DFT results

r2SCAN+rVV10//rev-vdW-DF2 run on IrCl3 on CO/Ir(111) at a precoverage of 7.8 CO/nm², lateral cell area: 1.03 nm² (remark: the same calculation in rev-vdW-DF2 missed its lab check on clean surfaces; the layer rearranges into a higher form than its reference, and a lower one may exist) finished: adsorption energy (negative if bound) = -3.80 eV
rev-vdW-DF2 run on adsorbed H2 on the rhodium (111) surface already bearing 2.5 methylcyclopentadienyl groups per square nanometer, lateral cell area: 1.57 nm² (remark: this method missed its lab check on clean surfaces; an adsorbed state may be short-lived; only a state on top of the layer, and a chemisorbed one may have been missed; it may split as it lands) finished: adsorption energy (negative if bound) = -0.07 eV
rev-vdW-DF2 run on CH3CH2OH on the Ru(0001) surface at a 2,4-dimethylpentadienyl precoverage of 1.3 nm⁻², 1.59 nm² cell, dmpd: 2,4-dimethylpentadienyl (remark: this method missed its lab check on clean surfaces) finished: adsorption energy (negative if bound) = -0.69 eV